When COH* → CO* + H* on Al/Sc-terminated Al3Sc(111) is calculated with RPBE//rev-vdW-DF2 (remark: not checked against measurements), the ΔE_r (each adsorbed species calculated separately) is -1.19 eV.